{"compound": "Cd5S4Se", "space_group": "R3m", "method": "DFT-PBEsol", "calculated smallest direct gap [eV]": 0.658}
{"compound": "zinc tin selenide Zn5Sn3Se8", "space_group": "R-3m", "method": "EV93", "density of states within about 0.4 eV of the Fermi level [states/eV per atom]": 0.148}
{"compound": "L12 Fe3Pt", "system": "under biaxial strain of +2.4% in the (110) plane", "method": "DFT-HSE06", "remark": "doubtful: the cells may be in different spin or electronic states, so their differences needn't come from the stated change", "energy relative to the unstrained cell [meV/atom]": -58.76, "mean in-plane stress, positive in tension [GPa]": -0.829}
{"compound": "Mo-Pt-Cu compound MoPt3Cu2", "space_group": "P4/mmm", "method": "PET-MAD-S 1.6 (machine-learned potential)", "lowest optical phonon at the zone centre (negative if imaginary) [cm⁻¹]": 68.09}
{"compound": "Ti-Au compound TiAu4", "space_group": "I4/m", "method": "HISS", "volume [Å³ per atom]": 16.8}
{"compound": "Ti2ZrS4Se2", "space_group": "P3m1", "system": "under biaxial strain of +0.5% in the (0001) plane", "method": "DFT (LDA)", "density of states within about 0.2 eV of the Fermi level [states/eV per atom]": 0.256, "energy relative to the unstrained cell [meV/atom]": 0.369, "mean in-plane stress, positive in tension [GPa]": 0.772}
{"compound": "cesium potassium cadmium phosphide CsKCd2P2", "space_group": "P-3m1", "method": "DFT-r2SCAN", "formation energy [eV per atom]": -0.46}
{"compound": "InAl4As4Sb", "space_group": "R3m", "method": "DFT (LDA)", "electron effective mass [electron masses]": 0.08}
{"compound": "lanthanum gallium lead germanide La4Ga2Pb3Ge3", "space_group": "C2", "method": "DFT (LDA)", "remark": "doubtful: it includes the strain energy of another functional's geometry", "formation energy [eV per atom]": -0.53}
{"compound": "HfV3P2", "space_group": "I4mm", "system": "+0.75% biaxial strain in the (110) plane", "method": "DFT-HSE06", "density of states within about 0.2 eV of the Fermi level [states/eV per atom]": 0.480, "energy relative to the unstrained cell [meV/atom]": 2.367, "mean in-plane stress, positive in tension [GPa]": 3.602}
{"compound": "magnesium mercury zinc selenide Mg2HgZnSe4", "space_group": "P-4m2", "method": "DFT-PBEsol", "formation energy [eV per atom]": -0.81}
{"compound": "Ba2SbH", "space_group": "P4/nmm", "method": "WC", "volume [Å³ per atom]": 31.0}